{"formula": "SiO2(101) (α-cristobalite, 4.9 single silanols/nm²)", "case": "band of the Hf-N stretch of N bonded to two C and Hf (mixed with the skeletal bend at N bonded to two C and Hf; the lower in wavenumber of 2 such; one mode per cell) at the reacting site before the step O-Hf(C5H5)(NMe2)2* → O-HfH(C5H5)(NMe2)* + MeN=CH2 (earlier: HfCp(NMe2)3 binds at O-H and loses NMe2 as HNMe2), 1.6 nm² per periodic cell", "xc": "r²SCAN+rVV10", "remark": "such values missed their lab check in r2SCAN+rVV10", "harmonic frequency [cm^-1]": 498, "ω_harm (D in place of H) [cm^-1]": 438}